| Compound | Case | Functional | Remark | Energy cost of releasing the etch product from the surface into the gas phase [eV] |
|---|---|---|---|---|
| SnF4 (001) surface | reaction Sn(OH)* + 3 F* → Sn vacancy + SnF3(OH)(g) at a top Sn atom (originally bonded to 6 F), 1.65 nm² cell | rev-vdW-DF2//r2SCAN+rVV10 | not checked against measurements | 3.59 |
| α-AlF3(01-12) with one added AlF3 unit | reaction Al(NH2)2* + F* → AlF(NH2)2(g) at the added Al atom (originally bonded to 5 F), 1.92 nm² cell | r2SCAN+rVV10 | not checked against measurements | 4.57 |
| HfOF2 in amorphous form | reaction Hf(NMe2)* + 3 F* → Hf vacancy + HfF3(NMe2)(g) at a top Hf atom (originally bonded to 6 F), 1.39 nm² cell | ωB97M-V//r2SCAN+rVV10 | not checked against measurements; one site of one small amorphous model | 3.42 |
| m-ZrO2(-111) fluorinated to 18.0 F per nm² | reaction Zr(CH3)* + 3 F* → Zr vacancy + ZrF3(CH3)(g) at a top Zr atom (originally bonded to 6 F; already out on the surface, 6.4 Å from its lattice site), in a rebuilt form of the surface, 1.33 nm² cell | rev-vdW-DF2//r2SCAN+rVV10 | not checked against measurements; includes a rearrangement of the surface; the surface has many rebuilt forms, and lower ones may exist; the surface is metastable, as it has a lower form | 1.59 |
| β-ZrF4(100) + 1 ZrF4 unit | reaction Zr(NH2)4* → Zr(NH2)4(g) at the added Zr atom (originally bonded to 6 F), 1.54 nm² cell | ωB97M-V//r2SCAN+rVV10 | not checked against measurements; a state may be metastable | 3.91 |
| 5-fold site on the ScF3(100) surface | reaction Sc(CF3COO)2* + F* → Sc vacancy + ScF(CF3COO)2(g) at a top Sc atom (originally bonded to 5 F), 1.62 nm² cell | rev-vdW-DF2//r2SCAN+rVV10 | not checked against measurements; a state may be metastable; includes a rearrangement of the surface; the vacancy's form may be peculiar to r2SCAN+rVV10 | 5.29 |
| β-phase ZrF4(-111) | reaction Zr(OCH3)4* → Zr vacancy + Zr(OCH3)4(g) at a top Zr atom (originally bonded to 6 F), 1.80 nm² cell | RPBE//r2SCAN+rVV10 | not checked against measurements; a state may be metastable | -0.02 |
| fluorinated rutile SnO2(110), with 9.3 F per nm² | reaction Sn(NMe3)* + 4 F* → Sn vacancy + SnF4(NMe3)(g) at a top Sn atom (originally bonded to 5 O and 1 F), 1.29 nm² cell | ωB97M-V//r2SCAN+rVV10 | not checked against measurements; a state may be metastable; sensitive to the slab's thickness | 4.90 |